Calculated properties

formula; space group; case; functional; remark; result
UCs2O2Cl4; C2/m; neutral Cs vacancy, 36-atom cell, from the pure elements; r²SCAN; doubtful: it includes the strain energy of another functional's geometry; formation energy 6.05 eV
Hf2S3Se; -; Se-site P in a sheet, 1 in 6; PET-MAD-S 1.6 (machine-learned potential); -; substitutional energy 2.07 eV
Mg-In compound Mg7In2; P-31m; (10-11) surface plane, 8.1 Å film; HSE; -; workfunction 3.75 eV
lithium platinum bromide (Li2PtBr6); P-31m; freestanding sheet, 1 layer; DFT-LDA; -; ionisation energy 7.26 eV